{"formula": "cubic silicon", "sg": "Fd-3m", "case": "Pd dopant on the Si lattice site at the positive (interstitial) Frank partial, Burgers vector 1/3⟨111⟩, line along ⟨110⟩, fault plane (111), core structure: 5/7 ring, with every atom fourfold, one defect per 15.4 Å of line", "xc": "DFT-r2SCAN", "distance from Pd to its nearest atom (in the bulk, charge 0) [Å]": 2.34, "Löwdin charge of Pd (in the bulk, charge 0) [e]": 0.38, "relaxation volume (in the bulk, charge 0) [Å³]": -2.1}